compound, symmetry, system, functional, remark, result
isolated neutral Al–Pt diatomic system, -, "lowest electronic state found, relative to the separate atoms", scalar-relativistic PBE0, not checked against measurements, interaction energy (0.25 Å apart) 9506.4 eV; interaction energy (0.3 Å apart) 6079.2 eV; interaction energy (0.35 Å apart) 4087.2 eV; interaction energy (0.4 Å apart) 2851.0 eV; interaction energy (0.45 Å apart) 2031.6 eV; interaction energy (0.5 Å apart) 1471.0 eV
non-crystalline In–Ga–Zn oxide with [In]:[Ga]:[Zn] = 1:3:6, -, "O atom (neighbours Ga at 1.86 Å (which has 4 O), Zn at 1.92 Å (3 O), Zn at 2.13 Å (4 O), In at 2.29 Å (6 O); 2.5 Å from the defect) at an O vacancy (charge +2; the missing O was bonded to 1 Ga and 3 Zn; nearest metals Zn at 2.2 Å, Ga at 2.5 Å, Zn at 2.6 Å, Zn at 2.7 Å and Zn at 3.4 Å), 1 eV broadening, energy scale calibrated to ZnO's measured peak", r2SCAN with half a core hole, such values missed their lab check; a learned potential made the glass, onset of the O K-edge absorption (where the cross-section reaches 0.25 Mb) 532.21 eV; centroid of the O K-edge absorption (over 528 to 548 eV) 539.12 eV; peak energy of the O K-edge absorption (1st of 3 peaks) 534.6 eV; peak energy of the O K-edge absorption (2nd of 3 peaks) 540.2 eV; peak energy of the O K-edge absorption (3rd of 3 peaks) 542.8 eV
Mo(110) + (2×1)-O(3-fold hollow) at θ = 1/2, -, "reaction aniline → NHPh* + H* (by N-H scission, on the surface's metal atoms), 1.12 nm² cell, gas at 10 Pa", transition-state theory on rev-vdW-DF2//r2SCAN+rVV10, this method missed its lab check on sticking probabilities, Arrhenius activation energy of the reaction from the adsorbed state (250 °C) 0.92 eV; log10 of the rate constant of the reaction from the adsorbed state in s⁻¹ (250 °C) 3.8; log10 of the reverse rate constant in s⁻¹ (250 °C) 0.0; log10 of the reaction probability per collision (250 °C) -3.6
gas-phase dissociation Al(NEtMe)3 → Al(NEtMe)2 + NEtMe, -, -, PBE0-D3(BJ)//ωB97X-D3(BJ), not checked against measurements, bond dissociation energy at 0 K 3.70 eV
diamond cubic Si, Fd-3m, "interstitial Mn, charge +1, spin 2, about C3v symmetry, nucleus: Si with 4 Si at 2.34 to 2.35 Å, 4.81 Å from the atom with the most spin, mean of 3 alike", hybrid DFT (HSE06), the isotropic part lacks core polarization, isotropic ²⁹Si hyperfine coupling a -3.51 MHz; axial ²⁹Si hyperfine coupling b (A∥ = a + 2b) -0.65 MHz
low-density amorphous InGaZnO4 (5.24 g/cm³), -, "11 O atoms (those within 4 Å of the defect) at interstitial H (charge -1; as H on metal; nearest metals Zn at 1.6 Å, Zn at 2.6 Å, Ga at 2.7 Å, Zn at 3.1 Å and In at 3.1 Å)", DFT (r2SCAN), "not checked against measurements; a learned potential made the glass; usually not the lowest form at this charge; without the cell's charged background, about 0.2 eV higher per unit of positive charge", mean initial-state O 1s binding-energy shift (relative to the same atoms without the defect) -0.14 eV
gas-phase reaction PtI2 → PtI + I, -, -, rev-vdW-DF2//PBE0-D3(BJ), not checked against measurements; spin-orbit coupling is treated only roughly, reaction enthalpy at 298 K 264.7 kJ/mol
TiAl3, I4/mmm, -, DFT (r2SCAN), -, lattice constant a 3.825 Å; lattice constant c 8.560 Å
antipolar Pbca-HfO2 with 12.5% of the host cations replaced by lanthanum and 12.5% by niobium, -, "stress-free, one quasi-random Hf24La4Nb4O64 cell", DFT-PBEsol, not checked against measurements, energy relative to the polar Pca21 phase -3.6 meV per formula unit
polar orthorhombic (Pca21) Hf0.25Zr0.75O2 with uncompensated vacancies on 1.56% of the O sites, -, "stress-free, one quasi-random Zr24Hf8O63 cell", r2SCAN+rVV10, -, mean Bader charge of Hf 2.73 e; mean Bader charge of Zr 2.64 e; mean Bader charge of O -1.35 e
Rh(c-CCHCHCHCH)* → Rh* + c-CCHCHCHCH* on Rh(211), -, -, r2SCAN+rVV10//rev-vdW-DF2, the same calculation in rev-vdW-DF2 missed its lab check; the slab's lower magnetic state isn't used, activation barrier from the adsorbed reactant 0.97 eV
SiHI3* on Si-terminated TiSi(210) (cell axes b < c < a), -, -, r2SCAN+rVV10//rev-vdW-DF2, "the same calculation in rev-vdW-DF2 missed its lab check on binding energies; an adsorbate has partly split; some starts fell apart, so it may be short-lived", harmonic free energy of adsorption at 10 Pa (200 °C) -0.77 eV; harmonic free energy of adsorption at 10 Pa (300 °C) -0.51 eV; harmonic free energy of adsorption at 10 Pa (400 °C) -0.25 eV
substitutional Sc at the Ni site 4.2 Å below the Al/Ni-terminated NiAl(110) surface, -, -, BEEF-vdW on rescaled rev-vdW-DF2 geometries, the same calculation in rev-vdW-DF2 missed its lab check on pure metals, "substitution energy (Sc taken from solid Sc, Ni returned to ferromagnetic solid Ni) 1.87 eV"
monoclinic P21/c Hf0.5Zr0.5O2 co-doped with In (12.5%) and Nb (12.5%) on the cation sublattice, -, "stress-free, one quasi-random Hf12Zr12In4Nb4O64 cell", DFT (LDA), not checked against measurements, mean optical permittivity 5.35
(2×2) phase of fcc-site O on Ir(111) at 1/4 ML coverage, -, "C atom (bonded to O and Co, and to Ir of the surface) of intact adsorbed CoCp(CO)2, coverage 0.98 per nm²", r2SCAN ΔSCF on r2SCAN+rVV10 geometries, "not checked against measurements; partly dissociated, with a bond stretched by over 18%; at best metastable, as a reacted form is lower; a bond of the surface opens", "core-level C 1s binding-energy shift (relative to C bonded to O and Co in gaseous CoCp(CO)2, after adding the adsorbate-free surface's work function) -1.43 eV; initial-state part of the C 1s shift (relative to C bonded to O and Co in gaseous CoCp(CO)2, after adding the adsorbate-free surface's work function) 1.35 eV; final-state (screening) part of the C 1s shift (relative to C bonded to O and Co in gaseous CoCp(CO)2, after adding the adsorbate-free surface's work function) -2.78 eV"
"breakup of surface-bound CH3NH into surface-bound CH2NH and H fragments on (021)-oriented, Si-terminated C49 TiSi2 (crystal axes chosen so that a < c < b)", -, -, RPBE//rev-vdW-DF2, not checked against measurements; the surface itself rearranges, reaction energy (each species adsorbed separately) 0.75 eV